amorphous SiO2 with 4.1 OH per nm², band of the bend of OH bonded to Si (the higher in wavenumber of 2 such; one mode per cell) at the reacting site after the step O-H* + SiMe3(OMe) → O-SiMe2(OMe)* + CH4, 1.5 nm² cell / r²SCAN+rVV10 (remark: one small patch, and a learned potential made the glass; the product may have lower forms) / relative contribution of the named vibration to the band: 74 %